At the r²SCAN+D3(BJ) level, V$_{Se}^{0}$ (site 3 of 3) in Zn$_{6}$SSe$_{5}$ (Pmm2, orthorhombic) (24-atom supercell, referenced to the pure elements) shows a formation energy of 4.02 eV. According to rev-vdW-DF2, ReSnS$_{4}$ (Pmma, orthorhombic) has a volume of 20.2 Å³/atom. At the DFT-r2SCAN level, Zn$_{2}$ScBa (P4/mmm, tetragonal) shows a density of states within about 0.2 eV of the Fermi level of 0.621 states/eV per atom and a mean Fermi velocity of 4.951 10⁵ m/s. According to DFT-HSE06, the (100) surface of Ta3Mo (P21/m) (10.6 Å film) has a density of states within about 0.2 eV of the Fermi level of 0.723 states/eV per atom. At the PBEsol+DMFT level, Te$_{Se}$ in RhFeSe$_{2}$ (P$\bar{4}$m2, tetragonal) (x_Te = 12.5%) shows a largest lasting moment of a d shell in the paramagnet of 1.303 μB and a largest instantaneous moment of a d shell of 2.289 μB. According to DFT-HSE06, the Al$_{2}$InAs$_{3}$ (100) surface (Pmn2$_{1}$, orthorhombic) (4.1 Å thin film) has an electron affinity of 3.46 eV. At the OFR2 level, LaCoC (P21/c) (remark: doubtful: it includes the strain energy of another functional's geometry) shows a formation energy of -0.35 eV/atom. According to PBEsol+D3, the (100) surface of In2BP3 (I-4m2) (3.7 Å film) (remark: doubtful: it includes the strain energy of another functional's geometry) has a surface energy of 0.72 J/m2. According to DFT-r2SCAN, Ta$_{2}$P (I4/mcm, tetragonal) has a density of states within about 0.4 eV of the Fermi level of 0.574 states/eV per atom. According to optB88-vdW, ZrTiB (Cm) (remark: doubtful: it includes the strain energy of another functional's geometry) has a formation energy of -0.43 eV/atom. At the DFT-PBEsol level, P substituting for Se (next to 6 Sn) in Sn2GeSeTe2 (P3m1) (1 in 6) shows a substitution energy of 0.85 eV. At the DFT-r2SCAN level, the SnPd$_{2}$ (10$\bar{1}$0) surface (P$\bar{6}$2m, hexagonal) (6.4 Å thin film) shows a calculated band gap of 0.00 eV. Measurements on bulk SnPd2 (C37, Pnma) find a band gap of 0 eV (a metal, no gap). At the HISS level, LuSi (P21/m) shows a calculated band gap of 0.00 eV. In the lab, LuSi (Cmcm) shows a band gap of 0 eV (metallic, no gap). At the DFT-PBEsol level, the Al$_{2}$VTi (100) surface (I4/mmm, tetragonal) (5.8 Å thin film) shows a density of states within about 0.2 eV of the Fermi level of 0.798 states/eV per atom, a spin polarisation near the Fermi level of -34.73 % and a largest spin moment on one atom of 1.125 μB. At the RS-DDH level, a neutral O vacancy (4-fold site) in Sr2BiNbO6 (R3) (30-atom cell) (remark: doubtful) shows a calculated widest gap near the Fermi level of 2.042 eV. According to BLYP, In substituting for Zn (site 3 of 3) in Zn3S2Se (Cmc21) (8.33% In) (remark: doubtful) has a net spin moment of the cell of 0.220 μB and a largest spin moment on one atom of 0.056 μB. According to optB88-vdW, the PdFeSb$_{4}$ (001) surface (P2$_{1}$/c, monoclinic) (6.4 Å thin film) has a work function of 4.48 eV. According to SevenNet-l3i5 (machine-learned potential), C$_{i}^{0}$ in TiNb$_{2}$Ta$_{3}$C$_{6}$ (P1, triclinic) (24-atom supercell, referenced to the pure elements) has a formation energy of 4.56 eV. At the PET-OMat-S (machine-learned potential) level, a neutral S vacancy (site 1 of 2) in SnSTe (R3m) (24-atom cell, from the pure elements) shows a formation energy of 0.76 eV. At the r²SCAN+rVV10 level, a freestanding sheet of NiMnS$_{4}$ (C2/m, monoclinic) (1L) shows a magnetic moment of 0.50 μB/atom. According to DFT-PBEsol, Fe4As4TeSe3 (P1) has a formation energy of -0.40 eV/atom. At the OFR2 level, calcium stannate (CaSnO$_{3}$) (Pnma, orthorhombic) shows a calculated widest gap near the Fermi level of 2.706 eV and a calculated gap between filled and empty levels of 2.706 eV. Measurements on it find a band gap of 4.4 eV (orthorhombic perovskite). At the PBEsol+D3 level, I substituting for Br in a sheet of C3NH5Br (25% I) (remark: doubtful) shows an ionization potential of 6.60 eV. According to DFT-HSE06, hexagonal gadolinium oxide has a magnetic moment of 2.80 μB/atom. According to DFT-PBEsol, the BiCdKCl$_{6}$ (11$\bar{2}$0) surface (P312, trigonal) (6.9 Å thin film) has a surface energy of 0.17 J/m2. According to SevenNet-0 (machine-learned potential), the ZrHfCSi (110) surface (P4/mmm, tetragonal) (10.0 Å thin film) has a surface energy of 0.65 J/m2. At the MACE-MPA-0 (machine-learned potential) level, the Bi$_{3}$Sr$_{4}$Ba$_{2}$O$_{2}$ (101) surface (I4/mmm, tetragonal) (14.9 Å thin film) shows a surface energy of 0.52 J/m2. According to r²SCANh, AlB$_{2}$AsPSb (Cm, monoclinic) has an energy of mixing from AlB2P2Sb and AlB2As2Sb in the P3m1 structure of 0.917 meV/atom. According to PET-OMat-S (machine-learned potential), vanadium incorporated on the mercury sublattice (site 4 of 4) in Hg$_{7}$STe$_{6}$ (I$\bar{4}$m2, tetragonal) (substitution level 1/14) has a substitution energy of 0.56 eV. According to HSEsol+SOC, the AlInPSb (11$\bar{2}$0) surface (R3m, rhombohedral) (10.5 Å thin film) has a calculated band gap of 0.92 eV. According to DFT-r2SCAN, the AlGa$_{2}$Pd$_{4}$Sc (10$\bar{1}$0) surface (R$\bar{3}$m, rhombohedral) (6.3 Å thin film) has a mean distance to the nearest neighbour of 2.557 Å, a distance between the film's outermost nuclei of 5.144 Å and a shortest distance between two atoms of 2.406 Å. At the DFT-r2SCAN level, the (010) surface of Pb4AsI5 (C2/m) (8.9 Å film) shows an ionization potential of 5.37 eV.